DFT results

| Crystal | Symmetry | Case | Functional | Remark | Net spin on the atom (in its Voronoi cell) [electrons] |
|---|---|---|---|---|---|
| N2OSi2 | Cmc2_1, orthorhombic | Al–O defect pair (Al(Si)–O(N)), charge -1, spin 1/2, about C1 symmetry, nucleus: Si with 1 O at 1.62 Å and 2 N at 1.74 to 1.75 Å, with the most spin | r2SCAN on HSE06 geometries | this charge is never the stable one | 0.618 |